β-ZrF4 (-111) surface, reaction Zr* + 4 F* + 2 HCOOH(g) → Zr vacancy + ZrF2(HCOO)2(g) + 2 HF(g) at a top Zr atom (originally bonded to 6 F), periodic surface cell, 1.80 nm² in area by r2SCAN+rVV10 (remark: this method missed its lab check on which materials etch) -> net reaction energy per atom removed 3.13 eV
m-hafnium oxide, interstitial C atom, charge +1, spin 1/2, about C1 symmetry, nucleus: O with 4 Hf at 2.08 to 2.24 Å, 2.54 Å from the atom with the most spin by PBEsol on HSE06 geometries -> ¹⁷O isotropic hyperfine coupling constant -16.1 MHz, A_dip(¹⁷O) (A∥ = A_iso + 2A_dip) -3.21 MHz, ¹⁷O quadrupole coupling constant -0.98 MHz, Voronoi atomic spin population ρ 0.023 electrons